* CH3Cl (space group Cmc21), external pressure of 3 GPa: optB88-vdW (remark: without LO-TO splitting) highest zone-center phonon 3083 cm-1
* Pb3S5SeSn3 (space group Cm), (100)-plane biaxial strain: -0.75%: r²SCAN (remark: without LO-TO splitting) highest zone-center phonon 237 cm-1
* AlCZr2 (space group R3m), using the Ti2AlC cell parameters: PBEsol (remark: without LO-TO splitting) highest zone-center phonon 701 cm-1
* MnP-type PdSi, -2.4% strain applied along the [001] axis: HSE06 (remark: without LO-TO splitting) highest zone-center phonon 390 cm-1
* Cu2LaMg (space group Fm-3m), (111)-plane biaxial strain: +2.4%: PBEsol (remark: without LO-TO splitting) highest zone-center phonon 238 cm-1
* CaMgSe2 (space group P4/mmm): optB88-vdW (remark: without LO-TO splitting) highest zone-center phonon 235 cm-1
* Al4Ba2Eu2Ga3In (space group I4mm): PBEsol (remark: without LO-TO splitting) highest zone-center phonon 264 cm-1
* Ca4Pt (space group Pm-3m), using the Ca4Ni cell parameters: PBEsol (remark: without LO-TO splitting) highest zone-center phonon 245 cm-1
* FeMn (space group Pm-3m): r²SCAN (remark: doubtful; without LO-TO splitting) highest zone-center phonon 226 cm-1
* Ru2VZn (space group Fm-3m), external pressure of 10 GPa: PBEsol (remark: without LO-TO splitting) highest zone-center phonon 255 cm-1
* BrCs3F2 (space group P-3m1), (10-10)-plane biaxial strain: -1.5%: PBEsol (remark: without LO-TO splitting) highest zone-center phonon 198 cm-1
* SrHfO3 (space group R3c), on the lattice of CaHfO3: PBEsol (remark: without LO-TO splitting) highest zone-center phonon 872 cm-1